{"compound": "Hf5Si3", "space_group": "P63/mcm", "system": "substitutional antimony impurity at the hafnium site (Sb_Hf) (15-fold site), 1 out of 20", "method": "rev-vdW-DF2", "remark": "doubtful: it includes the strain energy of another functional's geometry", "energy of substitution [eV]": 3.0}
{"compound": "Sc2C", "space_group": "P-3m1", "system": "Mg substituting for Sc, 1 in 18", "method": "r2SCAN+SOC", "energy of substitution [eV]": 1.0}
{"compound": "LaV2Si2C", "space_group": "P4/mmm", "system": "substitutional aluminum impurity at the silicon site (Al_Si), 1 out of 8", "method": "PET-OMAD-S (machine-learned potential)", "energy of substitution [eV]": 0.9}
{"compound": "TaTe4", "space_group": "Cccm", "system": "substitutional cobalt impurity at the tantalum site (Co_Ta), 1 out of 8", "method": "LDA", "remark": "doubtful: it includes the strain energy of another functional's geometry", "energy of substitution [eV]": 2.1}
{"compound": "HfTa3C2As2", "space_group": "P3m1", "system": "substitutional lead impurity at the arsenic site (Pb_As) (next to 3 Hf and 3 Ta), 1 out of 8", "method": "PET-OMat-S (machine-learned potential)", "energy of substitution [eV]": 2.7}
{"compound": "CoPtNiAl3", "space_group": "P4/mmm", "system": "substitutional silver impurity at the platinum site (Ag_Pt), 1 out of 8", "method": "optPBE-vdW", "remark": "doubtful: it includes the strain energy of another functional's geometry", "energy of substitution [eV]": 1.7}
{"compound": "PbSnSTe", "space_group": "P-1", "system": "substitutional iodine impurity at the tellurium site (I_Te) (next to 4 Pb and 2 Sn), 1 out of 8", "method": "PBEsol", "remark": "doubtful", "energy of substitution [eV]": -0.2}
{"compound": "BaSr2AlO4F", "space_group": "I4/mcm", "system": "substitutional bismuth impurity at the strontium site (Bi_Sr), 1 out of 8", "method": "MACE-MPA-0 (machine-learned potential)", "energy of substitution [eV]": 5.2}
{"compound": "CdTe", "system": "substitutional tungsten impurity at the cadmium site (W_Cd), 1 out of 16", "method": "r2SCAN", "remark": "doubtful", "energy of substitution [eV]": 4.8}
{"compound": "ordered Si0.5Ge0.1Sn0.4", "space_group": "I-4m2", "system": "substitutional boron impurity at the silicon site (B_Si) (site 3 of 3), 1 out of 15", "method": "HSE06", "remark": "doubtful: it includes the strain energy of another functional's geometry", "energy of substitution [eV]": 1.5}
{"compound": "Nb2GaC MAX phase", "space_group": "P63/mmc", "system": "Li substituting for Ga, 1 in 8", "method": "r2SCAN+SOC", "energy of substitution [eV]": 1.4}
{"compound": "LaCr4Al8", "space_group": "C2/m", "system": "Pb substituting for Al (14-fold site), 1 in 16", "method": "PBEsol", "energy of substitution [eV]": 1.1}
{"compound": "Y5PtTe4", "space_group": "Fmmm", "system": "substitutional lutetium impurity at the yttrium site (Lu_Y) (next to 6 Te), 1 out of 15", "method": "SG4", "remark": "doubtful: it includes the strain energy of another functional's geometry", "energy of substitution [eV]": 0.5}
{"compound": "M'-YTaO4", "system": "substitutional calcium impurity at the tantalum site (Ca_Ta), 1 out of 4", "method": "WC", "remark": "doubtful: it includes the strain energy of another functional's geometry", "energy of substitution [eV]": 7.8}
{"compound": "CoSi4", "space_group": "P3121", "system": "substitutional arsenic impurity at the silicon site (As_Si) (site 2 of 3), 1 out of 24", "method": "PET-MAD-S 1.6 (machine-learned potential)", "energy of substitution [eV]": 0.3}
{"compound": "Ca3PdAl3Ge2", "space_group": "P31m", "system": "substitutional arsenic impurity at the germanium site (As_Ge), 1 out of 6", "method": "HSE06", "energy of substitution [eV]": -1.2}